DFT results

* aqueous SiH$_3$-NHSiH$_3$ + HF$_2$⁻ reaction (Si–N cleavage, cluster model of hydrogen-rich nitride or polysilazane), 3 further explicit waters, etchant at 1 mol/L, associative path: ωB97M-V/C-PCM//B3LYP-D4 (remark: this method missed its lab check; the change with temperature is unreliable; ωB97M-V's Si-N barriers are far below those from measured etch rates) lg(k/s⁻¹) per bond from Eyring theory at 80 °C and c(etchant) = 1 mol/L 3.6
* hydrolytic cleavage of the germanium–silicon bond of the SiGe model compound GeH(SiH$_3$)(OH)-SiH$_3$ by H2O in an aqueous medium, 3 further explicit waters, in pure water, direct path with no adduct: ωB97M-V/C-PCM//B3LYP-D4 (remark: this method missed its lab check; the change with temperature is unreliable; ωB97M-V's barriers for Ge and SiGe are far above those from measured etch rates) log10 of the per-bond transition state theory rate in s⁻¹ at 80 °C in pure H2O -14.3, log10 of the per-bond transition state theory rate in s⁻¹ at 160 °C in pure H2O -10.7